Calculated properties

BiAlTeO6 in P-31c by G0W0 with spin-orbit coupling => computed energy gap 4.07 eV
rhombohedral K$_{2}$O$_{3}$Sn$_{2}$ by r2SCAN+rVV10 => net magnetization 0.00 μB per atom
triclinic Bi$_{7}$HoO$_{48}$V$_{8}$Zn$_{16}$ in P1 by r²SCAN (remark: 4f moments left out) => net magnetization 0.00 μB per atom
In4As3N in P-43m by r²SCAN => average volume per atom 24.7 Å^3/atom
tetragonal N$_{5}$Sc$_{4}$Ta in I4/m by r²SCAN => average volume per atom 11.1 Å^3/atom
Zr2BeSi in Amm2 by r²SCAN => density 5.34 g/cm3, ΔE vs. competing phases 6 meV per atom, E$_{coh}$ per atom 5.64 eV/atom, Fermi-level density of states 0.57 per eV per atom
rhombohedral Hf$_{2}$N$_{3}$Ti$_{2}$ in R-3m by r²SCAN => elastic shear modulus 133 GPa, Young's modulus (Y) 335 GPa
keithconnite (Pd$_{20}$Te$_{7}$) by r2SCAN+rVV10 => ΔE$_{f}$ -0.30 eV/atom
tetragonal As$_{4}$Hg$_{2}$SiSn in I-4 by r2SCAN+rVV10 => A({001})/A$_{total}$ from the Wulff construction 0.2 %
B2 CdHo by r²SCAN => elastic shear modulus 31 GPa, Young's modulus (Y) 80 GPa
monoclinic Br$_{3}$Y$_{2}$ in C2/m by HSE => computed min. direct gap 1.25 eV, computed band-gap energy (incl. SOC) 1.18 eV
monoclinic B$_{3}$TaTi$_{5}$ in C2/m by r²SCAN => average volume per atom 14.7 Å^3/atom